Calculated properties

(2×2)-O/Ru(0001) (0.25 ML, hcp hollow), surface Ru atom (bonded to H, O and 9 Ru; 1.2 Å below the adsorbate-free surface's top heavy atom; one of 2 alike) beside reacted SiH2(NEt2)2 (split into C8H20N2Si (on O and Ru) and 2 × H (on Ru)), adsorption density 0.57 nm⁻² by r2SCAN ΔSCF on r2SCAN+rVV10 geometries (remark: its lab check passed, but had no case like this; other products may be lower) => core-level Ru 3d5/2 binding energy (from the Fermi level, calibrated to one measured line) 280.02 eV, core-level Ru 3d5/2 binding-energy shift (relative to the substrate's own line) 0.02 eV, initial-state part of the Ru 3d5/2 shift (relative to the substrate's own line) 0.04 eV, final-state (screening) part of the Ru 3d5/2 shift (relative to the substrate's own line) -0.02 eV